When alpha-trisilicon tetranitride (under +1.8% shear between [0001] and [11-20]) is calculated with MACE-MPA-0 (machine-learned potential), the energy relative to the unstrained cell is 1.341 meV/atom and the shear stress is 2.246 GPa.
We ran PET-MAD-S 1.6 (machine-learned potential) on TaV2Si6 (space group C222, No. 21) (+3% (001) biaxial strain) and found that its energy relative to the unstrained cell is 25.69 meV/atom and its mean in-plane stress, positive in tension is 9.709 GPa.
When Pt5GaAs (space group P4/mmm, No. 123) (under +3% shear between [100] and [001]) is calculated with PBEsol, the calculated band gap is 0.00 eV.
When PbB2Te4 (space group I422, No. 97) is calculated with PBEsol, the elastic Debye temperature is 197.7 K.